Calculated properties

1. gas-phase reaction MoO2Cl2(C2H4) → MoO2Cl2 + C2H4: PBE0-D3(BJ) (remark: a ligand is only loosely held) shortest Mo-C distance to the leaving ligand in the reactant 3.518 Å, longest Mo-C distance to the leaving ligand in the reactant 3.622 Å, total Wiberg-Mayer bond order to the leaving ligand 0.04, Bader charge on the leaving ligand in the reactant 0.02 e, electronic dissociation energy to unrelaxed fragments 20 kJ/mol
2. reaction Mo((CH3)3CN)2(N(CH3)2)2* → Mo((CH3)3CN)2(CH3NCH2)(N(CH3)2)* + H* on Mo(110) precovered with 4.6 NH per nm², slab cell with a surface area of 1.75 nm²: harmonic transition-state theory on r2SCAN+rVV10//rev-vdW-DF2 (remark: the same calculation in rev-vdW-DF2 missed its lab check on clean surfaces' barriers; may be too fast, as any rise to the separated fragments isn't counted) log10 of the forward rate constant in s⁻¹ (200 °C) 9.8, log10 of the forward rate constant in s⁻¹ (300 °C) 10.5, log10 of the forward rate constant in s⁻¹ (400 °C) 10.9, log10 of the reaction probability per collision from the gas (300 °C, if the layer doesn't block it) 0.0
3. α-quartz SiO2 (P3221, no. 154), N–C defect pair (N(O)–C(Si)), charge 0, spin 1/2, about C1 symmetry, nucleus: O with 2 Si at 1.61 Å, 2.74 Å from the atom with the most spin: r2SCAN on HSE06 geometries (remark: in a test radical the isotropic part was over 25% off the all-electron value) isotropic ¹⁷O hyperfine coupling a -4.55 MHz, axial ¹⁷O hyperfine coupling b (A∥ = a + 2b) -5.97 MHz
4. aqueous conversion of [Co(HO2)(H2O)5]²⁺ (octahedral, quintet, ligand bound by 1 O, protonated at O) to [Co(HO2)(H2O)5]²⁺ (octahedral, singlet, ligand bound by 1 O, protonated at O), ligand, in any protonation state: peroxide: r2SCAN-D4/SMD//B3LYP-D4 with no outer waters (remark: not checked against measurements; a ligand is largely a radical, so the oxidation state is only formal) standard Gibbs energy change at 25 °C 12.5 kJ/mol
5. otherwise bare GaAs(110), reaction C2H5* → H* + C2H4(g) (β-hydride elimination; the group's β H atom goes to a surface As atom that is bonded to its site) at two bonded surface atoms (Ga-C2H5 and bare As), in-plane supercell area 1.35 nm²: HSE06-D3(BJ)//r2SCAN+rVV10 (remark: not checked against measurements) activation barrier 1.52 eV, reverse barrier (from the adsorbed products) 0.49 eV, overall barrier (largest rise from any state to a later one, desorption included) 1.60 eV
6. Si3N4 (P63/m), cleavage through a sheet of interstitial H in the (10-10) plane, β-Si3N4-type structure, 4.53 H per nm² or 1 per primitive cell of the plane, neutral cell, cut between atomic planes 1.24 Å apart, with Si outermost on both sides: PBEsol on rescaled r2SCAN geometries (remark: not checked against measurements; may be of another magnetic state) change in the rigid work of separation per H atom (from the pure crystal's) -1.99 eV, peak traction (in rigid separation, estimated at r2SCAN's peak opening) 47.1 GPa, relative change in the peak traction (from the pure crystal's, estimated at r2SCAN's peak opening) -12.4 %
7. TiO2:Ge (rutile, 1 Ge_Ti in 8 f.u.), single-domain pseudomorphic (101) film on MoO2, P1 symmetry, referred to the ideal rutile axes, at constant strain and 0 K: r2SCAN+rVV10 with PBEsol's Born charges and ε∞ (remark: this method missed its lab check; the cell is polar, so this may be a frozen ferroelectric's response; undoped rutile TiO2 comes out much too soft) permittivity between fields of ±1 MV/cm (normal to the film) 87.9, polarization induced by 1 MV/cm (normal to the film, in the stiffer sense) 7.65 μC/cm², energy density stored at 1 MV/cm (normal to the film, in the stiffer sense) 3.75 J/cm³
8. amorphous mixed oxide of indium, gallium and zinc in the atomic proportions 2:1:1, O atom (bonded to 2 In and 2 Zn; 3.09 Å from the defect) at an O vacancy holding one H (charge -1; as H on metal; the missing O was bonded to 2 In and 1 Ga; nearest metals In at 1.9 Å, Ga at 2.1 Å, In at 2.3 Å, Zn at 2.7 Å and Zn at 3.2 Å): LAK on r2SCAN geometries (remark: such values missed their lab check; a learned potential made the glass; it may ionize in a larger cell; metals trap two of the electrons, and in HSE06 such forms are almost never as stable as charge +1) quadrupole coupling C_Q of ¹⁷O -1.21 MHz
9. wet-etch step in which HF and H3O⁺ in water jointly break the Si-N bond of the SiCN cluster model Si(NH2)3-NHSi(CH3)3, associative alternative to the most favorable pathway found, 1 M etchant as a preformed complex, 3 added explicit waters: r2SCAN-D4/SMD//B3LYP-D4 (remark: this method missed its lab check; ωB97M-V's Si-N barriers are far below those from measured etch rates) Gibbs energy barrier at 25 °C (largest rise from the reactants or any minimum reached first) 54.4 kJ/mol
10. splitting of the silicon model compound Si(SiH3)F2-SiH3 at the Si-Si bond by HF in water, 3 additional explicit H₂O, etchant at 1 mol L⁻¹, associative reaction path: ωB97M-V/SMD//B3LYP-D4 (remark: this method missed its lab check) gas-phase electronic part of the Gibbs energy barrier at 25 °C 123.4 kJ/mol, continuum solvation part of the Gibbs energy barrier at 25 °C -97.2 kJ/mol, zero-point part of the Gibbs energy barrier at 25 °C -5.8 kJ/mol, thermal enthalpy part of the Gibbs energy barrier at 25 °C 1.3 kJ/mol, entropic (-TΔS) part of the Gibbs energy barrier at 25 °C 48.0 kJ/mol
11. monoclinic Ga2O3, N substitutional on O (N(O)), charge 0, spin 1/2, on the O site with 3 Ga at a mean 1.87 Å, about Cs symmetry, nucleus: Ga with 5 O at 1.95 to 2.11 Å and 1 N at 1.96 Å, 1.96 Å from the atom with the most spin: r2SCAN on HSE06 geometries (remark: the isotropic part lacks core polarization; in a test radical the isotropic part was over 25% off the all-electron value) isotropic ⁶⁹Ga hyperfine coupling a -116 MHz, axial ⁶⁹Ga hyperfine coupling b (A∥ = a + 2b) 2.05 MHz
12. argutite (GeO2), N substitutional on O (N(O)): hybrid DFT (HSE06) (remark: the host's gap may be too narrow; not checked against measurements) transition level above valence band (0/-1) 2.22 eV, transition level below conduction band (0/-1) 1.59 eV
13. gaseous NbO2⁻, singlet, anion of: niobium dioxide: ωB97X-D3(BJ) Hirshfeld charge on the Nb atom 0.07 e, Hirshfeld charge on each O atom -0.53 e
14. clean (001) surface of silicon with 2×1 periodicity, reaction SiHCl(g) → SiHCl* (addition to dangling bonds; the Si atom bridges the two sites) at neighbouring atoms of two dimers in one row (bare Ge and bare Ge), in-plane supercell area 2.36 nm²: r2SCAN+rVV10 (remark: not checked against measurements; a state with two lone dangling bonds may have a lower, spin-polarized form) reaction energy (from the separated reactants to the product) -2.91 eV
15. Cu substitution for Si at the Σ11 (113)[1-10] symmetric tilt GB in fluorite NiSi2, one impurity atom per 0.72 nm²: DFT (PBEsol) (remark: not checked against measurements) Rice-Wang change in the work of separation per solute atom (negative if embrittling) (solute left where the cleavage finds it) 1.13 eV
16. SiCl3OC(CH3)(CHC(CH3)(O)) adsorbed on the silicon-terminated (011) surface of IrSi (indexed with b < a < c): RPBE//rev-vdW-DF2 (remark: the same calculation in rev-vdW-DF2 missed its lab check; a lower, chelated state may have been missed) adsorption energy (negative if bound) -0.47 eV, formation energy (against CH4(g), H2O(g), SiH4(g), HCl(g) and H2(g)) 3.58 eV
17. low-density non-crystalline InGaZnO4 (mass density 5.24 g/cm³), O atom (bonded to 2 Ga and 1 Zn; 2.99 Å from the defect) at an O vacancy holding two H (charge +2; as one H on metal and a hydroxyl; the missing O was bonded to 2 In and 2 Zn; nearest metals In at 2.0 Å, In at 2.2 Å, Zn at 2.2 Å, Zn at 2.3 Å and Ga at 3.4 Å): HSE06 on r2SCAN geometries (remark: such values missed their lab check; a learned potential made the glass) quadrupole coupling C_Q of ¹⁷O 4.19 MHz
18. amorphous mixed oxide of indium, gallium and zinc in the atomic proportions 1:1:2, O atom (bonded to 1 In and 3 Zn at 1.94 to 2.14 Å), quenched structure 4, no defects: r2SCAN with semicore states (remark: such values missed their lab check; a learned potential made the glass) quadrupole coupling C_Q of ¹⁷O -1.45 MHz
19. polar orthorhombic (Pca21) Hf0.5Zr0.5O2 with Ga on 6.25% of the cation sites and compensating vacancies on 1.56% of the O sites, σ = 0, one Hf15Zr15Ga2O63 SQS supercell, coherent polarization reversal with polar/spacer layer exchange: HSE06 on r2SCAN+rVV10 geometries calculated band gap (at the transition state) 5.31 eV
20. a single Zr adatom on Ni(111): transition-state theory on RPBE (remark: the same calculation in r2SCAN+rVV10 missed its lab check on barriers; only a scale, as the barrier is under 3 kT) rate per path of hopping in the easiest direction (250 °C) 1.8e+11 s⁻¹, rate per path of hopping in the easiest direction (400 °C) 3.1e+11 s⁻¹
21. m-ZrO2, C substitutional on O (C(O)), global-minimum configuration found for each charge state: hybrid DFT (HSE06) (remark: the supercell may bias an open shell's anisotropy; its two charges lie on unlike sites or axes; not checked against measurements) transition level above the valence band top at a hydrostatic volume change of -1.5% (+3/-2) 3.029 eV, transition level above the valence band top at a hydrostatic volume change of +1.5% (+3/-2) 2.976 eV, transition level above the valence band top at -2% biaxial strain in the (001) plane (+3/-2) 3.096 eV, transition level above the valence band top at +2% biaxial strain in the (001) plane (+3/-2) 2.964 eV, transition level above the valence band top at -1% strain under uniaxial stress along [100] (+3/-2) 3.028 eV, transition level above the valence band top at +1% strain under uniaxial stress along [100] (+3/-2) 2.959 eV
22. N-transfer step from adsorbed NBN to the Ir(211) surface, NBN* → BN* + N*: RPBE//rev-vdW-DF2 (remark: not checked against measurements) reaction energy (each species adsorbed separately) -1.18 eV
23. dimerized Si(100)-(2×1) surface saturated with one H atom per dimer atom, reaction Ru(tmm)(CO)3 → Ru(tmm)(CO)2* + CO (Ru(tmm)(CO)3 = tricarbonyl(trimethylenemethane)ruthenium), at a gas pressure of 10 Pa, in a 1.18 nm² simulation cell: transition-state theory on ωB97M-V//r2SCAN+rVV10 (remark: r2SCAN+rVV10 missed its lab check on sticking probabilities; with estimated vibrations) Arrhenius activation energy of the reaction from the adsorbed state (250 °C) 1.60 eV, log10 of the rate constant of the reaction from the adsorbed state in s⁻¹ (250 °C) -1.6, log10 of the reverse rate constant in s⁻¹ (250 °C) 1.7, log10 of the reaction probability per collision (250 °C) -14.9
24. monolayer MoS2 sandwiched between two WS2 monolayers in the AbA BaB AbA configuration, stacking notation starts at the bottom, capitals mark anions, common in-plane lattice imposed on the layers: HSE06 on r2SCAN+rVV10 geometries (remark: not checked against measurements) valence band maximum relative to the vacuum above (at Γ) -5.732 eV, share of the valence band maximum on layer 1 from the bottom 26 %, share of the valence band maximum on layer 2 from the bottom 48 %, share of the valence band maximum on layer 3 from the bottom 26 %, conduction band minimum relative to the vacuum above (at K) -4.205 eV, share of the conduction band minimum on layer 1 from the bottom 0.00 %
25. SiBr2N(CH3)2* → SiBrN(CH3)2* + Br* on the Si-terminated Mo3Si(110) surface: optB88-vdW//rev-vdW-DF2 (remark: not checked against measurements) reaction energy (each species adsorbed separately) -0.10 eV
26. surface reaction Al(CH3)I_ads → AlI_ads + CH3_ads on Al3Ti(110), Al termination: rev-vdW-DF2 (remark: this method missed its lab check; the top lies below the separated reactants or products) activation barrier from the adsorbed reactant 0.46 eV
27. cleavage of the Si-N bond in Si(NH2)3-NHSiH3 (Si3N4 cluster model) by aqueous HF in the presence of HCl, 3 further explicit waters, etchant at 1 mol/L, its parts already together, a second alternative to the lowest path found, associative path: r2SCAN-D4/SMD//B3LYP-D4 (remark: this method missed its lab check; ωB97M-V's Si-N barriers are far below those from measured etch rates) Gibbs energy barrier at 25 °C (largest rise from the reactants or any minimum reached first) 60.2 kJ/mol
28. 4H-SiC, Cr substitutional on Si (Cr(Si)), 4H polytype, charge +1, spin 1/2, on the hexagonal site of Si, about C1 symmetry, nucleus: C with 1 Cr at 1.89 Å and 3 Si at 1.90 to 1.92 Å, 1.89 Å from the atom with the most spin, mean of 3 alike: r2SCAN on HSE06 geometries (remark: in a test radical the isotropic part was over 25% off the all-electron value) isotropic ¹³C hyperfine coupling a -23.6 MHz, axial ¹³C hyperfine coupling b (A∥ = a + 2b) 2.01 MHz
29. clean RuAl(110), Ti atom (bonded to 4 Br, and to Ru of the surface) of intact adsorbed TiBr4, 1.00 nm⁻² coverage: RPBE ΔSCF on r2SCAN+rVV10 geometries (remark: its lab check passed, but had no case like this; partly dissociated, with a bond stretched by over 18%; its calibration, in a metal, may not carry over; at best metastable, as a reacted form is lower; less sure for a transition metal in a compound) core-level Ti 2p3/2 binding energy (from the Fermi level, calibrated to one measured line) 454.58 eV
30. hydrogen ingress at the Al/Ir-terminated (110) face of IrAl, H coverage 9.8 nm⁻² (5 per cell), least strongly bound atom, lowest-energy adsorption site → lowest-energy subsurface site (depth ≤ 2.15 Å), others stay on the surface: BEEF-vdW on rescaled rev-vdW-DF2 geometries (remark: not checked against measurements; the saddle leads to a state with another adatom moved) overall barrier (without zero-point energy) 1.42 eV
31. HfO2(-111) (monoclinic, hydroxylated, 2.3 terminal OH nm⁻² + 2.3 bridging OH nm⁻²), surface Hf atom (bonded to 6 O, and to Cl of the adsorbate; 1.8 Å below the adsorbate-free surface's top heavy atom) beside intact adsorbed AlMe2Cl, 0.76 nm⁻² coverage: PBEsol ΔSCF on r2SCAN+rVV10 geometries (remark: its lab check passed, but had no case like this; less sure for a transition metal in a compound) core-level Hf 4f7/2 binding-energy shift (relative to the substrate's own line) 0.10 eV
32. dissociative electron attachment to gas-phase Ga(OH)3 forming OH⁻ and Ga(OH)2: CCSD(T)//ωB97X-D3(BJ) (remark: not checked against measurements) thermochemical threshold energy at 0 K 2.68 eV